[ωB97M-V/C-PCM//B3LYP-D4] oxidative attack of HO2⁻ on the Si–Si bond of the SiH(SiH3)2–SiH3 cluster model of Si in water, 1 M etchant, +3 explicit H2O, multi-step oxidation (remark: this method missed its lab check): free energy of the pre-reaction complex with respect to the isolated reactants at 25 °C = 23.0 kJ/mol, Gibbs energy of activation Δ‡G for TS1 measured from the isolated reactants (formation of the Si-O bond, 25 °C) = 27.2 kJ/mol, G(intermediate) − G(separated reactants) with the bond still intact at 25 °C = 9.1 kJ/mol, Gibbs free energy of TS2 (Si–O formation, Si–Si and O–O cleavage, H transfer) relative to the separated reactants at 25 °C = 34.1 kJ/mol, Gibbs energy ΔG of the post-reactive complex relative to the reactants at infinite separation (25 °C) = -485.0 kJ/mol